Computed values

[r²SCAN] underdense amorphous InGaZnO4 of density 5.24 g/cm³, Ga atom (bonded to 5 O; 3.09 Å from the defect) at an O vacancy holding one H (charge -1; as H on metal; the missing O was bonded to 2 In and 1 Zn; nearest metals In at 1.6 Å, In at 1.8 Å, Zn at 2.2 Å, Zn at 2.6 Å and In at 3.4 Å) (remark: not checked against measurements; a learned potential made the glass; metals trap two of the electrons, and in HSE06 such forms are almost never as stable as charge +1; without the cell's charged background, about 0.2 eV higher per unit of positive charge; with the core hole its sign may differ): Ga 1s BE shift (initial state only) vs. mean Ga BE of the defect-free film = -0.29 eV, initial-state Ga 1s core-level binding energy shift relative to the same atom in the defect-free structure = 0.28 eV